Simulation summary

According to DFT-r2SCAN, the (11-23) surface of Pd3B2 [R-3c] has a surface energy of 1.37 J/m2.
At the DFT-r2SCAN level, CsCdSb (001) [P4/nmm, #129] shows a surface energy of 0.08 J/m2.
According to r²SCAN+rVV10, the (01-12) surface of Bi2Sb2Te [R-3m] (remark: perhaps lowered by a distortion) has a surface energy of 0.39 J/m2.
According to DFT-r2SCAN, Si₇C (311) [P-43m, #215] has a surface energy of 1.31 J/m2.
At the DFT-r2SCAN level, the (0001) surface of Pb6UO12 [R3] (remark: perhaps lowered by a distortion) shows a surface energy of 0.35 J/m2.
According to r²SCAN+rVV10, Cs₂TlSb₇ (001) [P-1, #2] (remark: perhaps lowered by a distortion) has a surface energy of 0.14 J/m2.
At the DFT-r2SCAN level, AlRhO₃ (01-15) [R3m, #160] (remark: may be polar) shows a surface energy of 1.76 J/m2.
At the DFT-r2SCAN level, the (100) surface of Pb2HfO4 [Pbam] shows a surface energy of 0.37 J/m2.